Computed values

- Ba2CaCl6 [Immm]: r2SCAN+rVV10 (remark: without LO-TO splitting) highest phonon wavenumber at q = 0 (without LO–TO splitting) 208 cm^-1
- Na2HPO4 (disodium hydrogen phosphate) [Pmn2_1]: DFT (r2SCAN) (remark: without LO-TO splitting) highest phonon wavenumber at q = 0 (without LO–TO splitting) 3045 cm^-1